Task: estimate the r2SCAN result for Pd8Ge2Bi (space group C2/m).
Answer: plasma energy ħω_p 4.67 eV, rms Fermi velocity ⟨v_F²⟩^(1/2) 5.91 ×10⁵ m/s, product of resistivity and mean free path 14.1 ×10⁻¹⁶ Ω m², plasma frequency along the direction where it is lowest 4.01 eV, Drude plasma energy (maximum over directions) 5.03 eV and ρ × λ (best axis) 12.4 ×10⁻¹⁶ Ω m²